Q: What does r2SCAN+U give for spinel MgRh2O4 (Fd-3m, no. 227)?
A: The crystallographic density Dx is 6.26 g/cm^3 and the signed distance to the hull of all other phases (positive above) is -8 meV/atom.

Task: estimate the Meep, on r2SCAN result for Sc3Rh4Hg (R-3m, no. 166).
Answer: contrast for dense lines and spaces on the mask 92.2 % and reticle-induced offset in best focus between two pitches 13.2 nm

Q: What does DFT-r2SCAN give for the (11-2) surface of Cu7Ge3 (C2/m)?
A: The workfunction is 4.67 eV.

Q: What does strained cells' stresses (r2SCAN) give for In2Ga4O9 (C2/m, no. 12) (temperature: 900, bands: hse06, carriers: electrons, doping: 19)?
A: The longitudinal (P-wave) modulus fed into AMSET is 251 GPa.

Q: What does DFT-r2SCAN give for SrYPd (P2_1/c, no. 14)?
A: The maximum atomic magnetic moment μ_max is 0.07 μ_B, the μ_0M_s is 0.04 T and the magnitude of the spin polarisation of the Fermi-level density of states is 0.00 %.

Task: estimate the PBEsol, with the gap widened to HSE06's result for ordered Mg0.5Cd0.5Te (P-4m2, no. 115).
Answer: high-frequency dielectric constant with the band gap corrected to the HSE06 value 5.8 and static dielectric constant with the band gap corrected to the HSE06 value 8.4

Q: What does DFT-r2SCAN give for the (10-11) facet of HfReSi (P-62m, no. 189)?
A: The surface energy σ is 3.02 J/m².

Q: What does DFT-r2SCAN give for Sr2Ta15O32 (R-3)?
A: The formation energy per atom is -2.99 eV/atom.

Q: What does DFT-r2SCAN give for SrC2O2N2 (Cc, no. 9)?
A: The K0 is 59 GPa.

Q: What does r2SCAN+rVV10 give for NaInCl3 (R3, no. 146)?
A: The largest longitudinal-mode acousto-optic figure of merit is 21.70 10⁻¹⁵ s³/kg, the highest value of the Brillouin figure n⁷p²/(ρv) is 378.2 10⁻⁹ m² s/kg, the dn_avg/dP is 25.35 10⁻³ per GPa and the largest stress-optical coefficient is 33.15 per TPa.

Task: estimate the DFT-r2SCAN result for Ba3Pt2 (R-3, no. 148).
Answer: net magnetic moment μ 0.00 Bohr magnetons per atom

Task: estimate the DFT-r2SCAN result for KBa2Nb3O9 (P-3m1, no. 164).
Answer: transport spin polarisation Pt (negative for minority spin) 0.00 %, lowest intraband plasma frequency over all polarization directions 3.66 eV, largest principal plasma frequency 3.80 eV, bulk resistivity times mean free path, ρ0λ 22.0 10⁻¹⁶ Ω m², ρλ along the best axis 21.5 10⁻¹⁶ Ω m² and ρ0λ along the worst transport axis 23.0 10⁻¹⁶ Ω m²

Q: What does DFT-r2SCAN give for spinel Mg2SiO4?
A: The lattice thermal conductivity along the most conductive direction at 300 K (BTE, r2SCAN) is 33.37 W m-1 K-1.

Task: estimate the DFT-r2SCAN result for Mg3HgTe4 (I-42m).
Answer: net magnetic moment μ 0.00 Bohr magnetons per atom

Task: estimate the r2SCAN, harmonic result for Ba2Ta2O7 (Cmcm, no. 63).
Answer: min. optical phonon freq. at Γ (DFT-r2SCAN, neg. if imag.) 20 cm-1, highest zone-centre mode frequency from r²SCAN, neglecting LO–TO splitting 866 cm-1, DFT (r2SCAN) frequency of the lowest-lying period-doubling lattice mode (imaginary taken as negative) 17 cm-1, wavenumber of the largest imaginary mode at the r²SCAN level (written as negative, 0 if absent) 0 cm-1, phonon cutoff frequency from r2SCAN 873 cm-1 and r²SCAN mean phonon frequency 319 cm-1

Task: estimate the r2SCAN+rVV10 result for AlAsO3 (Pnma, no. 62) (temperature: 300).
Answer: κL,c(300 K) from DFT (r2SCAN) + phonon BTE 6.27 W m-1 K-1

Q: What does r2SCAN+rVV10 give for CuIn2AsTe2 (Cc, no. 9) (temperature: 300)?
A: The lattice thermal conductivity along the most conductive direction at 300 K (BTE, r2SCAN) is 6.97 W m-1 K-1, the direction-averaged phonon thermal conductivity of the isotopically pure crystal at 300 K from the Boltzmann transport equation with r2SCAN is 6.64 W m-1 K-1, the Γ_4ph/Γ_total of heat-carrying phonons at 300 K (r2SCAN, BTE) is 15.6 %, the phonon mean-free-path at a normalised accumulated thermal conductivity of 0.5 at 300 K (Peierls–Boltzmann equation, r²SCAN) is 154.9 nm, the a-axis lattice thermal conductivity at 300 K (r2SCAN, phonon BTE) is 6.83 W m-1 K-1 and the b-axis κl at T = 300 K obtained by solving the BTE with the r²SCAN functional is 6.04 W m-1 K-1.

Q: What does DFT-PBEsol give for the (11-22) facet of Sc5MgIn3 (P6_3/mcm, no. 193)?
A: The workfunction is 3.86 eV.

Q: What does DFT-HSE06 give for Cu4W5O17 (P-1, no. 2)?
A: The calculated smallest direct gap is 2.34 eV, the crystallographic density Dx is 7.29 g/cm^3 and the signed distance to the hull of all other phases (positive above) is 69 meV/atom.

Task: estimate the optB86b-vdW result for W2Si (Fddd, no. 70).
Answer: crystallographic density Dx 15.11 g/cm^3, signed distance to the hull of all other phases (positive above) 35 meV/atom and density of states at the Fermi level 0.43 per eV per atom

Task: estimate the DFT-r2SCAN result for Y3P2Se (C2/m, no. 12).
Answer: G 61 GPa and elastic modulus 149 GPa

Task: estimate the r2SCAN+U with independent particles and r2SCAN+U's gap result for pyrophanite (MnTiO3) (R-3).
Answer: difference in optical absorption threshold between polarizations 0.00 eV, electronic contribution to the relative permittivity at the independent-particle level 5.65, α(589 nm) 0.00 per μm and photovoltaic efficiency limit for an absorber thickness of 50 nm 7.2 %

Q: What does PBEsol with the coupling to phonons give for Sc4Ni2InSi4 (C2/m)?
A: The electronic heat capacity coefficient γel is 10.48 mJ/(mol K²).

Task: estimate the Meep, on r2SCAN+rVV10 result for SrCdBi2 (I4/mmm, no. 139).
Answer: contrast for dense lines and spaces on the mask 93.3 % and reticle-induced offset in best focus between two pitches 15.7 nm

Q: What does DFT-HSE06 give for Mg3Te2Se (Cmc2_1, no. 36)?
A: The calculated smallest direct gap is 3.37 eV.

Q: What does DFT-r2SCAN give for MnFeGa (P4/nmm, no. 129)?
A: The mean atomic volume is 13.3 Å³/atom.

Q: What does DFT-r2SCAN give for Y9Ga5S21 (R3, no. 146)?
A: The lattice thermal conductivity along the most conductive direction at 300 K (BTE, r2SCAN) is 0.59 W m-1 K-1.

Q: What does DFT-r2SCAN give for the (2 0 -1) facet of Sb2AsS2 (C2/m, no. 12)?
A: The surface energy σ is 0.12 J/m².

Q: What does Boltzmann equation in r2SCAN give for Cu3Se2S (Cmcm, no. 63)?
A: The ratio of coherence conductivity κc to total lattice thermal conductivity κL at 300 K (BTE with the r2SCAN functional) is 6.16 % and the r2SCAN BTE mode-averaged phonon linewidth normalized by frequency at 300 K is 3.75 %.

Task: estimate the r2SCAN+rVV10 result for BaPd2Sn (Pmmn, no. 59).
Answer: crystallographic density Dx 7.64 g/cm^3, signed distance to the hull of all other phases (positive above) -18 meV/atom, cohesion energy 4.37 eV/atom and density of states at the Fermi level 0.63 per eV per atom

Task: estimate the DFT-r2SCAN result for the (1 0 0) facet of B2 CaTe.
Answer: ionization potential (IP) 5.80 eV

Q: What does r2SCAN+rVV10 give for orthorhombic InS?
A: The calculated Kane energy EP of the lowest direct interband transition is 4.12 eV.